Simulation summary

Task: estimate the LDA result for Mo2Ta (P63/mmc).
Answer: mean density of states in a window of roughly ±0.4 eV centred on EF 1.016 states/eV per atom

Task: estimate the SevenNet-l3i5 (machine-learned potential) result for ordered Sn0.25Ge0.125Si0.625 (Imm2).
Answer: formation energy 0.16 eV/atom

Task: estimate the HSE result for ordered Mn8Sn0.5Ge0.5 (C2/m) (+3.6% [010] uniaxial strain).
Answer: average volume per atom 11.1 Å³/atom

Q: What does revTPSS give for Mg3Pd4Ga2 (P-3m1) (remark: doubtful: it includes the strain energy of another functional's geometry)?
A: The formation energy is -0.64 eV/atom.